First-principles data

Compound	Space group	Functional	Lattice constant a [angstrom]	Unit-cell edge length c [angstrom]
Ba2PdAu6Si	R-3m	DFT (r2SCAN)	6.664	18.80